Simulation summary

* amorphous InGaZnO4 (cooled at 270 K/ps), 24 In atoms, defect-free, quenched sample 8: r²SCAN (remark: not checked against measurements; a learned potential made the glass) initial-state σ(ΔEB) of In 1s across atoms 0.28 eV, lowest In 1s core-electron binding energy (CEBE) shift from the site average in the initial-state picture -0.72 eV, largest upward shift of the In 1s core-level binding energy from its site-averaged value (initial-state model) 0.54 eV